First-principles data

Calculations on Cu2NCl in C2 with PBE+D3(BJ) yield a D(E) averaged from about 0.2 eV below to about 0.2 eV above EF of 0.431 states/eV per atom and a ⟨vF⟩ of 3.636 10⁵ m/s.
With LDA, we obtain for Hf2WVO8 in Cmmm a calculated density of 8.764 g cm⁻³, an average nearest-neighbor distance of 1.967 Å, a unit cell dimension a of 6.619 Å, a b of 6.702 Å, a cell parameter along the c axis of 6.148 Å and a V-site bond length averaged over the 6 nearest neighbours of 2.026 Å.